Calculated properties

[HISS+SOC] monoclinic FeNbScSiGe [Cm, No. 8] (remark: doubtful: it includes the strain energy of another functional's geometry): ΔH_mix relative to ScNbFeSi2 (C2/m) and ScNbFeGe2 (C2/m) = 4.525 meV per atom